First-principles data

SnBi₂SrO₆ in R3, No. 146 (biaxially strained by -2.4% in the (101̄0) plane, cell otherwise fixed) was studied in DFT (PBEsol) (remark: doubtful), where its me* equals 0.99 m_0.
Within r²SCAN+rVV10, Ag₂MgC₂O₆ in P3̄, No. 147 is found to have a me* of 0.64 m_0.
Within r2SCAN meta-GGA, CO₂ in C222₁, No. 20 is found to have a me* of 1.72 m_0.
Within DFT (PBEsol), Cd₅BeTe₆ in P3m1, No. 156 (+2.4% (112̄0) biaxial strain) is found to have a me* of 0.07 m_0.
WY₂O₆ in C2/m, No. 12 was studied in r2SCAN meta-GGA (remark: doubtful), where its me* equals 1.39 m_0.
NaBrF in I4/mmm was studied in DFT-LDA, where its me* equals 0.63 m_0.
Rb2AgBr7 in I4/mmm was studied in HSE06 hybrid DFT, where its me* equals 0.32 m_0.
Within HSE06 hybrid DFT, LiSb₃O₄Br₂ in Amm2, No. 38 (+2% (100) biaxial strain) is found to have a me* of 0.51 m_0.
Within DFT (PBEsol), NiPt₂Hf₃Si₃ in P3m1, No. 156 is found to have a me* of 1.02 m_0.
Within DFT (PBEsol), SnCaC₂O₆ in R3̄, No. 148 (biaxially strained by +3% in the (0001) plane, cell otherwise fixed) (remark: doubtful) is found to have a me* of 1.23 m_0.
Within optPBE-vdW, C2P4O4Se3 in C2/c (remark: doubtful) is found to have a me* of 1.02 m_0.
CoLiC₂O₆ in R3̄, No. 148 was studied in rMS-RPBEl, where its me* equals 3.60 m_0.